{"formula": "cubic diamond (C)", "case": "substitutional Re (Re_C), μ_tot(q = +1) = 2 μB, μ_tot(q = 0) = 1 μB", "xc": "DD-r2SCAN", "(0/+1) thermodynamic transition level above the valence band edge [eV]": 1.74, "(0/+1) thermodynamic transition level below the conduction band edge [eV]": 3.85}
{"formula": "F on S's site in free-standing monolayer MoS2 (2H) under 2% biaxial tension", "xc": "r2SCAN+rVV10+SOC", "remark": "such values missed their lab check", "(0/+1) thermodynamic transition level above the valence band edge [eV]": 0.60, "(0/+1) thermodynamic transition level below the conduction band edge [eV]": 0.69, "position of the +1/0 defect transition level relative to E_vac [eV]": -5.41}
{"formula": "Aurivillius-phase SrBi2Ta2O9", "sg": "Cmc21, no. 36", "case": "substitutional Hf on the Sr site (Hf_Sr)", "xc": "HSE06 + a hydrogenic model with r2SCAN's band mass", "remark": "spin-orbit coupling matters here, and is left out; less sure for a partly filled d or f shell; the host's gap is unsure", "(+1/+2) thermodynamic transition level above the valence band edge [eV]": 3.76, "(+1/+2) thermodynamic transition level below the conduction band edge [eV]": 0.00, "(0/+1) thermodynamic transition level above the valence band edge [eV]": 3.76, "(0/+1) thermodynamic transition level below the conduction band edge [eV]": 0.00}
{"formula": "wurtzite CdSe", "sg": "P63mc", "case": "Re on Cd's site", "xc": "DFT-HSE06", "remark": "spin-orbit coupling matters here, and is left out; less sure for a partly filled d or f shell", "(+1/+2) thermodynamic transition level above the valence band edge [eV]": 0.67, "(+1/+2) thermodynamic transition level below the conduction band edge [eV]": 0.91, "(0/+1) thermodynamic transition level above the valence band edge [eV]": 1.25, "(0/+1) thermodynamic transition level below the conduction band edge [eV]": 0.33}
{"formula": "low quartz (SiO2)", "case": "substitutional N on the O site next to a Li interstitial (N_O–Li_i), μ_tot(q = +1) = 1 μB, μ_tot(q = 0) = 0 μB", "xc": "DFT-HSE06", "(0/+1) thermodynamic transition level above the valence band edge [eV]": 2.33, "(0/+1) thermodynamic transition level below the conduction band edge [eV]": 5.49}
{"formula": "complex of Mn_Mo and a nearby H adatom in unsupported monolayer 2H-MoSe2", "xc": "dielectric-dependent range-separated hybrid r2SCAN", "remark": "the same atoms are lower as another defect; such values missed their lab check", "(0/+1) thermodynamic transition level above the valence band edge [eV]": 0.77, "(0/+1) thermodynamic transition level below the conduction band edge [eV]": 1.67, "position of the +1/0 defect transition level relative to E_vac [eV]": -5.22, "(-1/0) thermodynamic transition level above the valence band edge [eV]": 1.55, "(-1/0) thermodynamic transition level below the conduction band edge [eV]": 0.89, "position of the 0/-1 defect transition level relative to E_vac [eV]": -4.44}
{"formula": "zinc-blende GaAs", "case": "substitutional Se on the As site next to a H interstitial (Se_As–H_i), charge-state-specific ground-state geometry", "xc": "DFT-HSE06", "remark": "the pair may not be bound", "(0/+2) thermodynamic transition level above the valence band edge [eV]": 0.34, "shift per unit pressure of the (+2/0) defect level measured from the valence band edge, E_T − E_V [meV/GPa]": -35, "shift per unit pressure of the (+2/0) trap depth measured from the conduction band edge, E_C − E_T [meV/GPa]": 153}
{"formula": "HfZrO4", "sg": "P21", "case": "Li on Hf's site, an ordered alloy", "xc": "r2SCAN with HSE06 band edges", "remark": "a charge may not be stable; the host's gap may be too narrow; the carriers probably lie mostly on the host's atoms", "(0/+1) thermodynamic transition level above the valence band edge [eV]": 0.87, "(0/+1) thermodynamic transition level below the conduction band edge [eV]": 4.84, "(-1/0) thermodynamic transition level above the valence band edge [eV]": 1.07, "(-1/0) thermodynamic transition level below the conduction band edge [eV]": 4.64}
{"formula": "monoclinic HfO2", "sg": "P21/c", "case": "C on O's site next to Si on Hf's site, on the O site with 4 Hf neighbours at a mean 2.20 Å, net spin 1 μB at charge -1 and 0 μB at charge -2", "xc": "DD-r2SCAN", "remark": "one charge is never the lowest (negative U)", "(-2/-1) thermodynamic transition level above the valence band edge [eV]": 3.93, "(-2/-1) thermodynamic transition level below the conduction band edge [eV]": 2.65}
{"formula": "monoclinic ZrO2", "sg": "P21/c", "case": "N on O's site next to Ti on Zr's site, in its lowest form at each charge", "xc": "DFT-HSE06", "remark": "not checked against measurements", "(+2/+3) thermodynamic transition level above the valence band edge [eV]": 1.97, "shift per unit pressure of the (+3/+2) defect level measured from the valence band edge, E_T − E_V [meV/GPa]": -19, "shift per unit pressure of the (+3/+2) trap depth measured from the conduction band edge, E_C − E_T [meV/GPa]": 15}
{"formula": "an adatom of Ti on free-standing monolayer WS2 (2H) under 2% biaxial compression", "xc": "dielectric-dependent range-separated hybrid r2SCAN", "remark": "such values missed their lab check", "(+1/+2) thermodynamic transition level above the valence band edge [eV]": 0.40, "(+1/+2) thermodynamic transition level below the conduction band edge [eV]": 2.72, "position of the +2/+1 defect transition level relative to E_vac [eV]": -5.96}
{"formula": "zinc-blende InP", "case": "substitutional Pd on the In site (Pd_In), μ_tot(q = +1) = 2 μB, μ_tot(q = 0) = 3 μB", "xc": "DD-r2SCAN", "remark": "the same atoms are lower as another defect; the spin is unsure", "(0/+1) thermodynamic transition level above the valence band edge [eV]": 0.17, "(0/+1) thermodynamic transition level below the conduction band edge [eV]": 1.31}
{"formula": "3C-SiC", "case": "substitutional Mg on the Si site (Mg_Si), μ_tot(q = +1) = 3 μB, μ_tot(q = 0) = 2 μB", "xc": "DD-r2SCAN", "(0/+1) thermodynamic transition level above the valence band edge [eV]": 0.60, "(0/+1) thermodynamic transition level below the conduction band edge [eV]": 2.00}
{"formula": "c-Si", "case": "substitutional Se next to a Cl interstitial (Se_Si–Cl_i), μ_tot(q = +1) = 0 μB, μ_tot(q = 0) = 1 μB", "xc": "HISS", "remark": "it has rearranged away from the named sites; depends on the cell's size; this method missed its lab check", "(0/+1) thermodynamic transition level above the valence band edge [eV]": 1.36, "(0/+1) thermodynamic transition level below the conduction band edge [eV]": 0.06}
{"formula": "beta-Si3N4", "case": "substitutional Al on the Si site next to substitutional C on the Si site (Al_Si–C_Si), μ_tot(q = -2) = 1 μB, μ_tot(q = -3) = 0 μB", "xc": "DFT-r2SCAN", "remark": "the pair isn't bound at some charges; this method missed its lab check", "(-3/-2) thermodynamic transition level above the valence band edge [eV]": 4.10, "(-3/-2) thermodynamic transition level below the conduction band edge [eV]": 0.89}
{"formula": "Si2CN4", "sg": "Aea2", "case": "Ag on Si's site", "xc": "DD-RSH-CAM", "remark": "less sure for a partly filled d or f shell", "(+1/+2) thermodynamic transition level above the valence band edge [eV]": 1.75, "(+1/+2) thermodynamic transition level below the conduction band edge [eV]": 5.71, "(-1/+1) thermodynamic transition level above the valence band edge [eV]": 2.75, "(-1/+1) thermodynamic transition level below the conduction band edge [eV]": 4.71, "(-2/-1) thermodynamic transition level above the valence band edge [eV]": 3.01, "(-2/-1) thermodynamic transition level below the conduction band edge [eV]": 4.45}
{"formula": "ordered Sc0.125Al0.875N", "sg": "Cm, no. 8", "case": "substitutional Li on the Al site (Li_Al), ordered compound, not a random alloy, Wyckoff site 2a, 4 × N at d_avg = 1.91 Å", "xc": "DD-RSH-CAM", "remark": "a lower state may be missing", "(-2/-1) thermodynamic transition level above the valence band edge [eV]": 2.32, "(-2/-1) thermodynamic transition level below the conduction band edge [eV]": 3.69}
{"formula": "hafnon (HfSiO4)", "case": "substitutional La on the Hf site next to substitutional Ti on the Hf site (La_Hf–Ti_Hf), charge-state-specific ground-state geometry", "xc": "DFT-HSE06", "remark": "not checked against measurements", "(-1/0) thermodynamic transition level above the valence band edge [eV]": 0.93, "shift per unit pressure of the (0/-1) defect level measured from the valence band edge, E_T − E_V [meV/GPa]": -1, "shift per unit pressure of the (0/-1) trap depth measured from the conduction band edge, E_C − E_T [meV/GPa]": 25}
{"formula": "wurtzite GaN", "sg": "P63mc", "case": "Ca on Ga's site next to P on N's site, net spin 0 μB at charge +1 and 1 μB at charge 0, in a metastable form at charge 0", "xc": "DFT-r2SCAN", "remark": "this method missed its lab check", "(0/+1) thermodynamic transition level above the valence band edge [eV]": 0.49, "(0/+1) thermodynamic transition level below the conduction band edge [eV]": 1.87}
{"formula": "InGaZnO4", "sg": "P2/m, no. 10", "case": "substitutional W on the In site next to the O self-interstitial (W_In–O_i), cation-ordered model, 6-fold O-coordinated In site, mean neighbour distance 2.19 Å, spin moment 0 μB at charge +1 and 1 μB at charge 0, higher-energy local minimum at charge +1", "xc": "DD-r2SCAN", "(0/+1) thermodynamic transition level above the valence band edge [eV]": 3.19, "(0/+1) thermodynamic transition level below the conduction band edge [eV]": 0.89}
{"formula": "ordered PbZr0.5Ti0.5O3", "sg": "R3m, no. 160", "case": "substitutional vanadium on the Ti site", "xc": "r2SCAN with HSE06 band edges", "remark": "less sure for a partly filled d or f shell; the host's gap is unsure; this method missed its lab check", "(0/+1) thermodynamic transition level above the valence band edge [eV]": 1.99, "(0/+1) thermodynamic transition level below the conduction band edge [eV]": 1.89, "(-1/0) thermodynamic transition level above the valence band edge [eV]": 2.51, "(-1/0) thermodynamic transition level below the conduction band edge [eV]": 1.37, "(-2/-1) thermodynamic transition level above the valence band edge [eV]": 3.26, "(-2/-1) thermodynamic transition level below the conduction band edge [eV]": 0.62}
{"formula": "cubic GaP", "case": "substitutional Cd on the Ga site next to substitutional O on the P site (Cd_Ga–O_P), charge-state-specific ground-state geometry", "xc": "DD-r2SCAN", "remark": "not checked against measurements", "(-2/0) thermodynamic transition level above the valence band edge [eV]": 1.86, "shift per unit pressure of the (0/-2) defect level measured from the valence band edge, E_T − E_V [meV/GPa]": 13, "shift per unit pressure of the (0/-2) trap depth measured from the conduction band edge, E_C − E_T [meV/GPa]": -31}
{"formula": "hexagonal La2O3", "sg": "P-3m1, no. 164", "case": "substitutional Fe on the La site (Fe_La), μ_tot(q = -1) = 4 μB, μ_tot(q = -2) = 3 μB", "xc": "HISS", "remark": "it has rearranged away from the named sites; this method missed its lab check", "(-2/-1) thermodynamic transition level above the valence band edge [eV]": 5.15, "(-2/-1) thermodynamic transition level below the conduction band edge [eV]": 0.75}
{"formula": "corundum (Al2O3)", "case": "oxygen divacancy (V_O–V_O), μ_tot(q = 0) = 0 μB, μ_tot(q = -1) = 1 μB", "xc": "DFT-HSE06", "(-1/0) thermodynamic transition level above the valence band edge [eV]": 7.09, "(-1/0) thermodynamic transition level below the conduction band edge [eV]": 1.02}